Simulation summary

compound	symmetry	functional	result
intermetallic Cr5Mn	Cmmm, no. 65	PBEsol+DMFT	computed band gap 0.00 eV
hcp Ru	P63/mmc	OFR2	electronic density of states near the Fermi level (within about 0.2 eV) 0.804 states/eV per atom; average electron speed at the Fermi level 6.505 10⁵ m/s